First-principles data

Ca₈RhAg₂ (C2/m); r²SCAN; ΔHf: -0.18 eV per atom
ZrTeSe4 (C2/m); r2SCAN+rVV10 (remark: doubtful: it includes the strain energy of another functional's geometry); ΔHf: -0.77 eV per atom
Ti₄AgC₃ (P6₃/mmc); rev-vdW-DF2 (remark: doubtful: it includes the strain energy of another functional's geometry); ΔHf: -0.75 eV per atom
IrPd₅ (P6̄m2); PET-MAD-S 1.6 (machine-learned potential); ΔHf: 0.07 eV per atom
Li₂BaAs₂ (I4/mmm); PET-MAD-S 1.6 (machine-learned potential); ΔHf: -1.06 eV per atom
Bi₂Sb₂Te₃ (R3̄m); MS-B86bl (remark: doubtful: it includes the strain energy of another functional's geometry); ΔHf: -0.08 eV per atom
Ta₂CSb₂ (R3̄m); optB88-vdW (remark: doubtful: it includes the strain energy of another functional's geometry); ΔHf: -0.28 eV per atom
BeZnGe₂As₄ (I4̄); HSE06; ΔHf: -0.24 eV per atom
WRu₂Ir (Cmcm); RPA@r2SCAN; ΔHf: -0.26 eV per atom
Hf₂AgPdCu₂ (I4/mmm); PBEsol; ΔHf: -0.32 eV per atom
V4W5 (I4/mmm); PET-OMat-S (machine-learned potential); ΔHf: -0.07 eV per atom
ordered In₂Al₀.₅Ga₁.₅NAs₃ (Cm); HSE06 (remark: doubtful: it includes the strain energy of another functional's geometry); ΔHf: -0.28 eV per atom
Ca6Ir6Al2Ga (Immm); MS1 (remark: doubtful: it includes the strain energy of another functional's geometry); ΔHf: -0.48 eV per atom
SnPb₃Se₄ (Cm); rev-vdW-DF2; ΔHf: -0.54 eV per atom
H4MnO2Cl2 (C2/m); r2SCAN+D3(BJ) (remark: not the ground state); ΔHf: -1.29 eV per atom; vs expt.: formation enthalpy = -1.258 eV/atom (298 K)
FeCo₃ (P3̄m1); r²SCAN (remark: doubtful); ΔHf: 0.04 eV per atom
Y3TaO7 (C2221); OFR2; ΔHf: -3.54 eV per atom
MnTe₄ (P4/mcc); PBEsol (remark: not the ground state); ΔHf: 0.06 eV per atom
Rb₄BeP₂ (R3̄m); r²SCAN; ΔHf: -0.49 eV per atom
MgZn6Ga2 (Immm); BEEF-vdW (remark: doubtful: it includes the strain energy of another functional's geometry); ΔHf: 0.04 eV per atom
Sr₂PbF₆ (Immm); AM05 (remark: doubtful: it includes the strain energy of another functional's geometry); ΔHf: -3.34 eV per atom
PdAu₂Zn₂ (R3̄m); r2SCAN+SOC (remark: doubtful: it includes the strain energy of another functional's geometry); ΔHf: -0.33 eV per atom
RbNaCdO₂ (C2/c); PBEsol; ΔHf: -1.20 eV per atom
SrRhAuGa₂ (P4/nmm); r²SCAN; ΔHf: -0.71 eV per atom